Computed values

HSE predicts that BaMnSe3 in C2/c has a calculated energy gap of 0.2 eV.
r²SCAN gives Fe3Pt2(103) surface in I4/mmm, #139 an E_vac − E_F of 4.6 eV.
r²SCAN predicts that the (105) surface of Cr2Ga in I4/mmm has an E_vac − E_F of 4.4 eV.
r²SCAN+D4 gives the (001) surface of C3N3Cl3 in C2/c a γ_surf of 0.1 J/m².
r²SCAN predicts that Sc3Co2Si3 in Cmcm, #63 has a V/N of 16 A^3/atom.
vdW-DF-cx gives CaInSb in Cmcm, #63 a magnetization M of 0.0 Bohr magnetons per atom.
r²SCAN gives Cs3InO3 in P21/c, #14 a V/N of 25 A^3/atom.
G0W0@HSE06 with spin-orbit coupling gives Pd2AgBi in Fm-3m, #225 a classification margin from one-shot GW of 0.97 eV.